Formula, Symmetry, Case, Method, Remark, Result
Mo2VO6, P42/mnm, "(001) surface, 12.5 Å film", AM05, doubtful: the cell's symmetry or starting geometry may have kept it from a lower structure, net magnetic moment μ 0.2 μ_B/atom
Al1 Mg1 O4 Sc1, No. 74, "neutral scandium vacancy (VSc), 28-atom cell", r2SCAN meta-GGA, -, average outward relaxation of the first-neighbor shell around the defect 0.112 Å; largest displacement magnitude among host-lattice atoms 0.150 Å
Au1 Ir1 Sn4, -, "(101) thin film, about 11 Å thick ({111} on the underlying cubic axes), with In for the outermost Sn", r2SCAN meta-GGA, -, mean density of states in a window of roughly ±0.2 eV centred on EF 0.472 states/eV per atom
Mn3Pt, Pm-3m, "Re substituting for Mn, 1 in 24", optB88-vdW, doubtful, mean density of states in a window of roughly ±0.4 eV centred on EF 1.382 states/eV per atom; near-EF spin polarization 11.52 %; maximum local spin moment 1.072 μB